Computed values

## rhombohedral CoNi3Pd4 (R-3m), neutral antisite Ni on the Co sublattice, 32-atom cell
PBEsol results
D(E) averaged from about 0.4 eV below to about 0.4 eV above E_F: 1.392 states/eV per atom
spin polarization near the Fermi level: -65.91 %
total magnetic moment per cell: 20.9 Bohr magnetons
maximum atom-resolved spin moment: 2.071 Bohr magnetons

## rhombohedral K2Ba3SrCa2 (R3m)
PBE results
D(E) averaged from about 0.4 eV below to about 0.4 eV above E_F: 1.485 states/eV per atom
K2Ba3Sr3–K2Ba3Ca3 mixing energy (R3m endmembers as reference): -6.250 meV atom⁻¹

## tetragonal Ti3CrN4 (P4/mmm), P on the N site (next to 1 Cr and 5 Ti), 1 in 16
r2SCAN results
D(E) averaged from about 0.4 eV below to about 0.4 eV above E_F: 0.428 states/eV per atom
spin polarization near the Fermi level: 1.90 %
total magnetic moment per cell: 0.509 Bohr magnetons
maximum atom-resolved spin moment: 2.813 Bohr magnetons

## cubic Ag4Li3Zn (Im-3m)
LDA results
D(E) averaged from about 0.4 eV below to about 0.4 eV above E_F: 0.298 states/eV per atom

## rhombohedral Ga4PbSi (R3m), As on the Pb site, 1 in 4
PBEsol results
D(E) averaged from about 0.4 eV below to about 0.4 eV above E_F: 0.382 states/eV per atom

## BaMn2As2 (I4/mmm)
r2SCAN+rVV10 results
remark: doubtful: the average over energy may be far from the value at the Fermi level itself, and can even change the other way
D(E) averaged from about 0.4 eV below to about 0.4 eV above E_F: 0.082 states/eV per atom

## trigonal RhAsI (P3m1), Ge on the As site, 1 in 9
rev-vdW-DF2 results
D(E) averaged from about 0.4 eV below to about 0.4 eV above E_F: 0.446 states/eV per atom

## tetragonal Si2CGe (P-4m2), B on the C site, 1 in 8
LDA results
D(E) averaged from about 0.4 eV below to about 0.4 eV above E_F: 0.209 states/eV per atom

## Ta3Ge2Si4 (C2), neutral Ge-on-Si antisite (next to 2 Ge, 7 Si and 5 Ta), 27-atom cell
PBE results
D(E) averaged from about 0.4 eV below to about 0.4 eV above E_F: 0.313 states/eV per atom

## rhombohedral ZrTiCSe (R3m)
PBEsol results
D(E) averaged from about 0.4 eV below to about 0.4 eV above E_F: 0.375 states/eV per atom

## cubic ordered Ta0.75Nb0.25 (Fm-3m), Ti on the Ta site (next to 4 Nb and 4 Ta), 1 in 24
PBEsol results
D(E) averaged from about 0.4 eV below to about 0.4 eV above E_F: 1.329 states/eV per atom

## monoclinic Pt3S2Se4 (C2/m)
LDA results
D(E) averaged from about 0.4 eV below to about 0.4 eV above E_F: 0.184 states/eV per atom

## monoclinic ordered Hf0.5Ti0.5N (C2/m), W on the Hf site, 12.5% W
PBEsol results
D(E) averaged from about 0.4 eV below to about 0.4 eV above E_F: 0.383 states/eV per atom

## trigonal InAsCrO6 (P312)
PBEsol results
D(E) averaged from about 0.4 eV below to about 0.4 eV above E_F: 0.294 states/eV per atom
spin polarization near the Fermi level: 99.80 %
maximum atom-resolved spin moment: 2.103 Bohr magnetons

## Mn4Co3IrSi4 (Pm)
LDA results
D(E) averaged from about 0.4 eV below to about 0.4 eV above E_F: 0.926 states/eV per atom
spin polarization near the Fermi level: -5.36 %
maximum atom-resolved spin moment: 2.410 Bohr magnetons
MnCoSi–MnIrSi mixing energy (Pnma endmembers as reference): 14.34 meV atom⁻¹

## TiPdSi2 (Pmn21), neutral Ti vacancy, 32-atom cell
PBEsol results
D(E) averaged from about 0.4 eV below to about 0.4 eV above E_F: 0.444 states/eV per atom

## hcp Zn (P63/mmc), (10-10) surface, 9.2 Å film
PBEsol results
D(E) averaged from about 0.4 eV below to about 0.4 eV above E_F: 0.275 states/eV per atom

## trigonal Ga6N5P (P3m1), O on the N site (site 2 of 5), 1 in 15
PBEsol results
D(E) averaged from about 0.4 eV below to about 0.4 eV above E_F: 0.111 states/eV per atom

## Ta2HfNbCo6Ga2 (P3m1)
PBE results
D(E) averaged from about 0.4 eV below to about 0.4 eV above E_F: 1.244 states/eV per atom
TaNbCo3Ga–TaHfCo3Ga mixing energy (P-6m2 endmembers as reference): 1.729 meV atom⁻¹

## Hf2CSn MAX phase, In on the Sn site, 1 in 8
PBEsol results
D(E) averaged from about 0.4 eV below to about 0.4 eV above E_F: 0.343 states/eV per atom

## cubic Fe3Sn (Fm-3m)
PBEsol results
D(E) averaged from about 0.4 eV below to about 0.4 eV above E_F: 0.878 states/eV per atom
spin polarization near the Fermi level: -35.65 %
maximum atom-resolved spin moment: 2.586 Bohr magnetons
measured: Fe3Sn (D0_19, P63/mmc): ordered moment = 2.27 μB (for Fe, 77 K)

## trigonal TaWSe4 (P-3m1), As on the Se site (site 4 of 4), 1 in 24
r2SCAN+D3(BJ) results
D(E) averaged from about 0.4 eV below to about 0.4 eV above E_F: 0.347 states/eV per atom

## hexagonal Hf6FeGa2 (P-62m), neutral antisite Ga on the Hf sublattice (13-fold site), 27-atom cell
LDA results
D(E) averaged from about 0.4 eV below to about 0.4 eV above E_F: 0.926 states/eV per atom

## hexagonal ordered W0.375Mo0.625N (P-6m2)
AM05 results
D(E) averaged from about 0.4 eV below to about 0.4 eV above E_F: 0.395 states/eV per atom